Formula  Space group  System  Theory  Remark  Formation energy from the elements [eV per atom]  expt.
cubic MgTaIr$_2$  Fm$\bar{3}$m  -  hybrid DFT (HSE06)  doubtful: it includes the strain energy of another functional's geometry  -0.7  -
orthorhombic CaCdCu$_4$O$_6$  Pmm2  -  DFT (r2SCAN)  -  -1.2  -
monoclinic TaPt$_5$  C2/m  -  r²SCAN+rVV10  -  -0.6  -
tetragonal Zn$_2$SnSiP$_4$  I$\bar{4}$  -  DFT (r2SCAN)  -  -0.3  -
tetragonal CuTa$_2$O$_6$  P$\bar{4}$2$_1$m  -  DFT (r2SCAN)  -  -2.6  -
monoclinic Sc$_8$Au$_6$CdIn  C2/m  -  DFT (r2SCAN)  -  -0.8  -
orthorhombic V$_2$Al$_5$Fe  Cmmm  -  DFT (r2SCAN)  doubtful: it includes the strain energy of another functional's geometry  -0.3  -
rhombohedral ordered ScGa$_{0.5}$Al$_{1.5}$  R$\bar{3}$m  -  DFT (PBEsol)  -  -0.5  -
MoIrCu4  F-43m  -  DFT (r2SCAN)  -  0.1  -
hexagonal NiSe$_2$  P6$_3$/mmc  -  DFT (r2SCAN)  doubtful: it includes the strain energy of another functional's geometry  -0.1  NiSe2 (Pa-3): formation enthalpy -115.5 kJ/mol (298.15 K, direct reaction calorimetry)
Ag8Ga  I4/mmm  -  DFT (r2SCAN)  -  0.0  -
tetragonal Ag$_4$CuAuV$_2$Te$_8$  I$\bar{4}$m2  -  LAK  doubtful: it includes the strain energy of another functional's geometry  -0.2  -
trigonal ZrMo$_3$S$_5$Te$_3$  P3m1  -  rev-vdW-DF2  -  -0.8  -
rhombohedral PtPd$_2$Te$_3$Se$_3$  R3  -  rev-vdW-DF2  -  -0.3  -
tetragonal K$_2$CuAuI$_6$  I4/mmm  -  DFT (LDA)  -  -0.9  -
monoclinic HfZr$_2$NbTe$_8$  P2/m  -  rVV10  -  -0.7  -
trigonal TiAg$_4$Cu$_5$  P3m1  -  MS-PBEl  doubtful: it includes the strain energy of another functional's geometry  0.1  -
orthorhombic Nb$_3$B$_4$  Immm  -  OFR2  -  -0.8  -
tetragonal Ba$_2$Mg$_2$As$_2$O  I4/mmm  -  DFT (r2SCAN)  -  -1.6  -
trigonal Ca$_3$TaTi$_2$O$_9$  P$\bar{3}$m1  -  MACE-MPA-0 (machine-learned potential)  -  -3.2  -
GaAl2N2As  P3m1  -  PET-OMAD-S (machine-learned potential)  -  -0.7  -
monoclinic GaSCl  P2$_1$/m  -  PET-MAD-S 1.6+D3(BJ) (machine-learned potential)  -  -1.1  -
monoclinic MnFe$_5$CoGe  P2/m  P2/m order with 29% unlike pairs  hybrid DFT (HSE06)  doubtful: it includes the strain energy of another functional's geometry  0.1  -
orthorhombic ZnSnN$_2$  Pna2$_1$  -  SevenNet-0+D3(BJ) (machine-learned potential)  -  -0.1  -
tetragonal MgTiPt$_6$  P4/mmm  -  DFT (r2SCAN)  -  -0.8  -
NiCo2CuSn4  C2/m  -  hybrid DFT (HSE06)  -  0.1  -
TaNi3Ge2  P63/mmc  -  DFT (r2SCAN)  -  -0.3  -
As2WTe3  P-3m1  -  DFT (LDA)  doubtful: it includes the strain energy of another functional's geometry  0.3  -
orthorhombic ordered InAs$_{0.5}$Sb$_{0.5}$  Ima2  -  DFT (r2SCAN)  -  -0.3  -
monoclinic PbHgTe$_2$  C2/m  C2/m order  DFT (r2SCAN)  -  -0.2  -
tetragonal ordered RuIn$_{0.2}$Al$_{0.8}$  P4/mmm  -  BLYP  doubtful: it includes the strain energy of another functional's geometry  -0.4  -
monoclinic C$_2$H$_{12}$B$_2$N$_2$  P2$_1$/c  -  PET-MAD-S 1.6+D3(BJ) (machine-learned potential)  -  -0.2  -